Computed values

GGA-PBEsol gives orthorhombic Ge7C3 [Imm2] a frequency of the lowest Γ-point optical mode (negative values denote imaginary frequencies) of 56.72 1/cm.
PET-OMAD-S (machine-learned potential) gives rhombohedral AlB4N3P2 [R3m] (-3% biaxial strain in the (0001) plane) a volume per atom of 8.6 A^3/atom.
GGA-PBEsol gives Pd5In7 [I4mm] an E_f of -0.46 eV/atom.
GGA-PBEsol gives tetragonal MnFeAl2 [P4/mmm] a volume per atom of 12.0 A^3/atom.
HSEsol predicts that orthorhombic BaCu2O3 [Cmmm] has a DOS near EF (about ±0.4 eV) of 0.209 states/eV per atom.
PBEsol+DMFT gives trigonal CrTiSi3C5 [P3m1] (+1% biaxial strain in the (0001) plane, other dimensions held) a largest lasting magnetic moment of any d shell in the paramagnetic regime of 1.858 μB and an instantaneous d-shell moment (maximum over sites) of 2.454 μB.
r²SCAN+D3(BJ)-ATM+SOC predicts that orthorhombic Cu2GeSTe2 [Imm2] has a calculated VBM–CBM gap of 0.00 eV.
PBEsol on HSE06 bands + spin-orbit coupling predicts that zinc-blende InN (+1% uniaxial strain along [110]) has a μn (directional avg., T = 300 K) of 11910 cm²/(V s), an electron mobility along the stress direction at 300 K of 11440 cm²/(V s) and a mean transverse electron mobility (⊥ to the loading axis, 300 K) of 12150 cm²/(V s). As measured, unstrained InN (zincblende, F-43m) has an electron mobility of 220 cm²/(V s) (300 K).
r²SCAN predicts that orthorhombic MnAlGe [Pnma] (on the lattice of MnAlSi) has a nearest-neighbor distance averaged over all atoms of 2.459 angstrom and a mean Ge-site bond distance (CN = 14) of 2.672 angstrom.
GGA-PBEsol gives tetragonal Na2CdSnS4 [I-4] (+1.12% shear strain between [110] and [001]) a strain energy Es of 0.157 meV atom⁻¹ and a τ of 0.170 GPa.
DFT-LDA gives tetragonal SrMgPd6 [P4/mmm] a volume per atom of 16.0 A^3/atom.
optB88-vdW+U gives hexagonal VTe2 [P-6m2] (+2% biaxial strain in the (0001) plane, other dimensions held) a largest local spin magnetic moment μ_spin of 1.991 μB.
BLYP predicts that cubic BaSrAgBi [F-43m] (at 2 GPa) has a volume per atom of 35.1 A^3/atom.
HSE predicts that hexagonal Sr4Ta2O9 [P6_3/m] has an E_f of -3.09 eV/atom.
GGA-PBEsol predicts that cubic Au3Rh [Pm-3m] has a calculated VBM–CBM gap of 0.00 eV.
DFT-LDA gives MoSi2-type Ti2Pd [I4/mmm] a DOS near EF (about ±0.2 eV) of 0.607 states/eV per atom and an average electron speed at the Fermi level of 4.296 10⁵ m/s.